Computed values

WMo3Te3S2Se3 in Pm
functional: LAK
remark: doubtful: it includes the strain energy of another functional's geometry
excess enthalpy over a mechanical mixture of Pm WMo3S5Se3 and Pm WMo3Te5Se3: 18.76 meV/atom

ZnAlGaSe4 in I-4, Ge substituting for Ga, 1 in 5
functional: PBEsol
ΔE_sub: 1.68 eV

MoWS2Te2 in P3m1, bromine incorporated on the sulfur sublattice (BrS) (site 3 of 4), Br doping level: 8.33%
functional: PBE+D3(BJ)
remark: doubtful
total magnetic moment per cell: 0.327 Bohr magnetons
maximum site-projected spin moment: 0.081 Bohr magnetons

TiNbO4(010) in Cmmm, 3.4-Å-thick slab
functional: PBE
N(E) within ~0.2 eV of E_F: 0.505 states/eV per atom

Mo2Se3Te in Pmc2_1, two-dimensional (2D) nanosheet, 1 ML
functional: PBE
remark: doubtful: it includes the strain energy of another functional's geometry
formation energy per atom: -0.57 eV atom⁻¹

InGaSe2 in Cm
functional: PBEsol+D3(BJ)
remark: doubtful: it relaxed to a cell whose proportions differ from the given one's by over 8%
mean atomic volume: 23.0 Å^3/atom

TaP (tantalum phosphide) in I4_1md, (110)-oriented surface, 8.2-Å-thick slab
functional: WC
remark: doubtful: it includes the strain energy of another functional's geometry
surface energy: 2.62 J m⁻²

Cd5S4Se(11-20) in R3m, 8.3-Å-thick slab
functional: PBEsol
surface energy: 0.39 J m⁻²

PtNiAl2(100) in I4/mmm, 10.4-Å-thick slab
functional: PBEsol
N(E) within ~0.2 eV of E_F: 0.408 states/eV per atom

Ga2PAs in Cm
functional: revPBE
remark: doubtful: it includes the strain energy of another functional's geometry
formation energy per atom: -0.34 eV atom⁻¹

Li2GaPTe(110) in P4/mmm, 10.2-Å-thick slab
functional: PBE
surface energy: 0.24 J m⁻²

3R-WS2 in R3m, In substituting for W, 1 in 16
functional: PBE+D3(BJ)
lattice parameter a: 3.192 Å
c-axis lattice parameter: 18.03 Å
average distance from the impurity site to the 6 nearest atoms: 2.575 Å
lattice volume change on a per-atom basis: 1.705 %

WCrSi4 in Cmmm, (100) surface, 6.7 Å film
functional: PBE
remark: doubtful
calculated band gap E_g: 0.00 eV

MgZnO2 in P3m1
functional: PBE
lattice parameter a: 3.298 Å
c-axis lattice parameter: 5.204 Å

NbW2Si6(100) in C2/m, 16.0-Å-thick slab
functional: PET-MAD-S 1.6 (machine-learned potential)
surface energy: 2.09 J m⁻²

AlIn3 in I4/mmm
functional: PBE
bulk modulus K: 40 GPa

WTiMo2Te8 in P3m1, neutral Te vacancy (site 8 of 8), 36-atom cell
functional: rev-vdW-DF2
N(E) within ~0.4 eV of E_F: 0.409 states/eV per atom

La4Hf3TiO14 in R-3m
functional: r2SCAN
harmonic average of the effective mass of holes over crystal directions: 0.709 mₑ
excess enthalpy over a mechanical mixture of Fd-3m La2Ti2O7 and Fd-3m La2Hf2O7: 2.216 meV/atom

InGaS2(100) in Pmn2_1, 7.5-Å-thick slab
functional: PBEsol
IP: 5.88 eV

HfZrSe4 in P2/c, two-dimensional (2D) nanosheet, 2-layer-thick film
functional: rev-vdW-DF2
electron affinity (EA): 5.32 eV

WGeSi in I4mm
functional: PBE
remark: doubtful: it includes the strain energy of another functional's geometry
formation energy per atom: -0.09 eV atom⁻¹

Li2Al2SeS3 in Pm
functional: SCAN
calculated band gap E_g: 2.10 eV

NiCu2Zn in P4/mmm, neutral Cu vacancy, 32-atom cell, from the pure elements
functional: r2SCAN
defect formation energy: 1.20 eV

Li2NbBiO6 in R-3
functional: PBEsol
lowest ω_opt(Γ) (< 0 if imaginary): 127.3 cm-1